DFT results

Within PBEsol+SOC, Mg2Si2P2SbAs in P1 is found to have a hole mass (harmonic mean over directions) of 0.253 m_e.
Within r2SCAN+D3(BJ), Ca1 Mg1 O8 Y4 in Amm2 (remark: doubtful) is found to have a hole mass (harmonic mean over directions) of 1.534 m_e.
Within HSE03, As1 Ba2 Hg1 Sb1 in P2₁/m is found to have a hole mass (harmonic mean over directions) of 0.140 m_e.
Within DFT (LDA), Cu1 Li1 O4 Sc2 in R3̄m ((1,1) superlattice) (remark: doubtful) is found to have a hole mass (harmonic mean over directions) of 8.454 m_e.
Mo1 N3 Y1 in P2₁/m was studied in DFT (LDA) (remark: doubtful), where its hole mass (harmonic mean over directions) equals 0.713 m_e.
Pb2 Se3 Te2 Zn3 in R3m was studied in DFT-PBEsol (remark: doubtful: the gap is so narrow that the bands may be inverted), where its hole mass (harmonic mean over directions) equals 0.332 m_e.
Within TASK, K2YO6I in Fm-3m (remark: doubtful) is found to have a hole mass (harmonic mean over directions) of 1.945 m_e.
Hf1 S2 Se4 Sn2 in P3m1 was studied in rVV10, where its hole mass (harmonic mean over directions) equals 0.286 m_e, its shear modulus (Hill average) equals 19.81 GPa, its Young's modulus (Hill average) equals 50.12 GPa, its elastic constant C11 equals 105.8 GPa and its elastic constant C12 equals 28.52 GPa.
ordered Mg₀.₅Cd₀.₂₅Zn₀.₂₅O in Pmmm was studied in r2SCAN+rVV10, where its hole mass (harmonic mean over directions) equals 0.794 m_e, its shear modulus (Hill average) equals 87.88 GPa, its Young's modulus (Hill average) equals 224.9 GPa, its Poisson's ratio (Hill average) equals 0.280 and its longitudinal speed of sound in a polycrystal equals 7.048 km/s.
Rb2TlSbO4 in Imm2 was studied in DFT-r2SCAN (remark: doubtful), where its hole mass (harmonic mean over directions) equals 1.249 m_e.
Within DFT-HSE06, Mg3 O2 Se1 in Cmc2₁ is found to have a hole mass (harmonic mean over directions) of 1.611 m_e.
Within MS1, C3 Ca3 Se1 in Cmmm is found to have a hole mass (harmonic mean over directions) of 0.891 m_e.
Within LAK, Ra1 Te2 in C2/c is found to have a hole mass (harmonic mean over directions) of 1.150 m_e.
ordered Zn₀.₅Cd₀.₂₅Hg₀.₂₅S₀.₇₅Se₀.₂₅ in Pm was studied in DFT-PBEsol, where its hole mass (harmonic mean over directions) equals 0.209 m_e, its shear modulus (Hill average) equals 22.64 GPa, its Young's modulus (Hill average) equals 60.87 GPa, its highest zone-centre vibration of the computed cell equals 313.4 cm⁻¹, its energy of mixing from Cd3HgS3Se and Zn3HgS3Se in the Pm structure equals -5.224 meV/atom and its Poisson's ratio (Hill average) equals 0.344.
Within DFT-r2SCAN, I2 Mg2 S1 Sb2 Se3 in Cm is found to have a hole mass (harmonic mean over directions) of 0.877 m_e, a highest zone-centre vibration of the computed cell of 290.2 cm⁻¹ and an energy of mixing from MgSbSe2I and MgSbS2I in the C2/m structure of 0.105 meV/atom.
MgLu2GeO6 in R3 was studied in DFT-PBEsol (remark: doubtful: two programs disagree under PBEsol), where its hole mass (harmonic mean over directions) equals 2.228 m_e.
SrCa2Zr3N6 in C2/m was studied in DFT-PBEsol, where its hole mass (harmonic mean over directions) equals 0.401 m_e, its shear modulus (Hill average) equals 124.8 GPa, its Young's modulus (Hill average) equals 301.0 GPa, its highest zone-centre vibration of the computed cell equals 600.8 cm⁻¹, its energy of mixing from CaZrN2 and SrZrN2 in the R-3m structure equals 14.15 meV/atom and its Poisson's ratio (Hill average) equals 0.206.
Within revTPSS, S1 Se1 Te1 Zn3 in Imm2 is found to have a hole mass (harmonic mean over directions) of 0.265 m_e.
Within WC, Cu3 Li1 Se4 Ti1 in P4̄3m is found to have a hole mass (harmonic mean over directions) of 0.580 m_e, a shear modulus (Hill average) of 19.46 GPa, a Young's modulus (Hill average) of 51.87 GPa, an elastic constant C11 of 85.32 GPa and an elastic constant C12 of 34.86 GPa.
ordered NaMgSb₀.₅As₀.₅ in P4/nmm ((2,2) superlattice) was studied in DFT-PBEsol (remark: doubtful), where its hole mass (harmonic mean over directions) equals 0.439 m_e.
Within DFT-r2SCAN, Ca6 O1 Sn2 in Fm3̄m (remark: doubtful) is found to have a hole mass (harmonic mean over directions) of 0.578 m_e.
Na2SrSnS4 in I-42m was studied in TASK, where its hole mass (harmonic mean over directions) equals 1.012 m_e.
Within MS1, Cs2 F4 Sr1 in I4/mmm (remark: doubtful) is found to have a hole mass (harmonic mean over directions) of 6.001 m_e.
Within DFT-r2SCAN, As1 N1 Si1 in P2₁3 is found to have a hole mass (harmonic mean over directions) of 0.359 m_e and an energy of mixing from SiN2 and SiAs2 in the Pa-3 structure of 451.8 meV/atom.
Within DFT (LDA), B1 O2 Se1 Y1 in Cmc2₁ (remark: doubtful) is found to have a hole mass (harmonic mean over directions) of 0.665 m_e.
ordered YSBr₀.₅I₀.₅ in Pmm2 was studied in rVV10 (remark: doubtful), where its hole mass (harmonic mean over directions) equals 1.033 m_e.
ordered Ba₀.₂₅Sr₀.₂₅Ca₀.₅S in Cmmm was studied in DFT-r2SCAN, where its hole mass (harmonic mean over directions) equals 0.562 m_e, its highest zone-centre vibration of the computed cell equals 278.7 cm⁻¹ and its energy of mixing from BaSr3S4 and BaCa3S4 in the Cmmm structure equals 34.82 meV/atom.
Br6 Ca1 Na2 Sn1 in R3 was studied in DFT-r2SCAN, where its hole mass (harmonic mean over directions) equals 4.079 m_e.
Cs2Rb2K3NaS4 in Fmm2 was studied in DFT-PBEsol, where its hole mass (harmonic mean over directions) equals 1.831 m_e, its shear modulus (Hill average) equals 7.82 GPa, its Young's modulus (Hill average) equals 20.37 GPa, its highest zone-centre vibration of the computed cell equals 191.9 cm⁻¹, its energy of mixing from CsRbNa2S2 and CsRbK2S2 in the P4mm structure equals 9.396 meV/atom and its Poisson's ratio (Hill average) equals 0.301.
Cd1 Cl1 O2 P1 in P2₁/m was studied in DFT-PBEsol, where its hole mass (harmonic mean over directions) equals 1.170 m_e.
Al1 As3 B3 Sb1 in Pm was studied in SCAN, where its hole mass (harmonic mean over directions) equals 0.275 m_e.
Al1 Hf1 Mg1 N4 Sc1 in P2/m was studied in DFT-HSE06, where its hole mass (harmonic mean over directions) equals 0.591 m_e and its energy of mixing from MgSc2HfN4 and MgAl2HfN4 in the P2/m structure equals 72.00 meV/atom.